Calculated properties

Formula & System & Theory & Remark & IR intensity gain per cell, expressed as a single line of equal peak height [km/mol] \\
\hline
bare (110) surface of InAs & gain peak (mostly the antisymmetric C-H stretch of CH3 bonded to Si) in the infrared difference spectrum (after less before, reacting groups only, field normal to the surface, 20 cm-1 line width) of the step SiMe3(NMe2) → SiMe3* + NMe2*, 1.6 nm² supercell & r2SCAN+rVV10 & not checked against measurements; the product may have lower forms & 10 \\
a-InGaZnO$_4$ terminated by OH at an areal density of 6.9 nm⁻² & gain peak (mostly the O-H stretch of weakly hydrogen-bonded OH bonded to two Zn) in the infrared difference spectrum (after less before, reacting groups only, field normal to the surface, 20 cm-1 line width) of the step O-AlCl2* + H2O → O-AlCl(OH)* + HCl (earlier: AlCl3 monomer binds at O-H and loses Cl as HCl), 1.2 nm² supercell & r2SCAN+rVV10 & not checked against measurements; one small patch, and a learned potential made the glass; noisy force constants; the product may have lower forms & 12 \\
(2×1)-reconstructed Ge(100) surface with each dimer capped by one OH and one H and all OH on the same side of the row & gain peak (mostly the O-H stretch of weakly hydrogen-bonded OH bonded to Ge) in the infrared difference spectrum (after less before, reacting groups only, field normal to the surface, 20 cm-1 line width) of the step O-H* + HfCl4 → O-HfCl3* + HCl, 1.3 nm² supercell & r2SCAN+rVV10 & not checked against measurements; the product may have lower forms & 9.1 \\
otherwise H-covered Si(001)-2×1 & gain peak (mostly the symmetric Si-H stretch of SiH3 bonded to Ge) in the infrared difference spectrum (after less before, reacting groups only, field normal to the surface, 20 cm-1 line width) of the step Si2H6(g) → SiH3* + SiH3* (at neighbouring atoms of two dimers in one row (bare Ge and bare Ge)), 2.4 nm² cell & r2SCAN+rVV10 & not checked against measurements; the product may have lower forms & 38 \\
hydroxylated m-HfO$_2$($\bar{1}$11) (2.3 terminal OH and 2.3 μ-OH per nm²) & gain peak (mostly the symmetric C-H stretch of CH3 bonded to In; the lower in wavenumber of 2 such) in the infrared difference spectrum (after less before, reacting groups only, field normal to the surface, 20 cm-1 line width) of the step O-H* + InMe3 → O-InMe2* + CH4, 1.3 nm² supercell & r2SCAN+rVV10 & not checked against measurements; noisy force constants; the product may have lower forms & 2.1 \\
bare (0001)-oriented Ru & gain peak (mostly the antisymmetric N-C stretch of CH3 bonded to N) in the infrared difference spectrum (after less before, reacting groups only, field normal to the surface, 20 cm-1 line width) of the step Ta(NMe2)5 → Ta(NMe2)4* + NMe2*, 1.0 nm² supercell & r2SCAN+rVV10 & not checked against measurements; the product may have lower forms & 1.5 \\
low-cristobalite SiO$_2$(101) (single-silanol coverage: 4.9 nm⁻²) & gain peak (mostly the symmetric C-H stretch of CH3 bonded to Si) in the infrared difference spectrum (after less before, reacting groups only, field normal to the surface, 20 cm-1 line width) of the step Hf-O-H* + SiMe3(NMe2) → Hf-O-SiMe3* + HNMe2 (earlier: HfCl4 binds at O-H and loses Cl as HCl, then H2O replaces the grafted group's Cl with OH, releasing HCl (three times)), 1.6 nm² supercell & r2SCAN+rVV10 & not checked against measurements; the product may have lower forms & 4.3 \\
β-phase Si$_3$N$_4$ (0001) surface with areal densities of 6.0 NH$_2$/nm² and 6.0 NH/nm² & gain peak (mostly the bend of NH bonded to two Si; the higher in wavenumber of 2 such) in the infrared difference spectrum (after less before, reacting groups only, field normal to the surface, 20 cm-1 line width) of the step Ru(chd)(CO)3 → Ru(chd)(CO)2* + CO (chd = 1,3-cyclohexadiene), 1.5 nm² supercell & r2SCAN+rVV10 & not checked against measurements; the product may have lower forms & 9.4 \\
bare (111)-oriented Ir & gain peak (mostly the O-H stretch of weakly hydrogen-bonded OH bonded to two Ir) in the infrared difference spectrum (after less before, reacting groups only, field normal to the surface, 20 cm-1 line width) of the step H2O → OH* + H* (H2O dissociates at a bond to H), 1.0 nm² supercell & r2SCAN+rVV10 & not checked against measurements; the product may have lower forms & 6.5 \\
bare (111)-oriented Al & gain peak (mostly the symmetric C-H stretch of CH2 bonded to C and Ru) in the infrared difference spectrum (after less before, reacting groups only, field normal to the surface, 20 cm-1 line width) of the step Ru(dmbd)(CO)3 → Ru(dmbd)(CO)2* + CO* (dmbd = 2,3-dimethylbutadiene), 1.1 nm² supercell & r2SCAN+rVV10 & not checked against measurements; the product may have lower forms & 7.0 \\
OH-terminated α-Al$_2$O$_3$(0001) with 15.3 bridging OH nm⁻² & gain peak (mostly the antisymmetric deformation of CH3 bonded to Al) in the infrared difference spectrum (after less before, reacting groups only, field normal to the surface, 20 cm-1 line width) of the step O-SiMe3* + AlMe3 → O-AlMe2* + SiMe4 (earlier: SiMe3(NMe2) binds at O-H and loses NMe2 as HNMe2), 1.4 nm² supercell & r2SCAN+rVV10 & not checked against measurements; the product may have lower forms & 3.6 \\
bare Si$_{0.75}$Ge$_{0.25}$(001)-2×1 & gain peak (mostly the Si-H stretch of SiH2 bonded to two Si) in the infrared difference spectrum (after less before, reacting groups only, field normal to the surface, 20 cm-1 line width) of the step Si2H6(g) → Si2H5* + H* (at the two atoms of one dimer (bare Si and bare Si)), 2.4 nm² supercell & r2SCAN+rVV10 & not checked against measurements; the product may have lower forms & 7.8 \\